Simulation summary

formula  space group  system  functional  remark  isotropic component of the ¹⁷⁷Hf hyperfine tensor [MHz]  ¹⁷⁷Hf anisotropic hyperfine parameter b (A∥ = a + 2b) [MHz]
monoclinic HfO2  P21/c  Y on Hf's site next to interstitial Li, charge -1, spin 1/2, about C1 symmetry, nucleus: Hf with 7 O at 2.05 to 2.23 Å, 3.31 Å from the atom with the most spin  DD-PBE0 on HSE06 geometries  hardly checked against measurements for such a metal; this charge is never the stable one; the orbital term is left out, and may be large; the isotropic part lacks core polarization  16.9  -0.88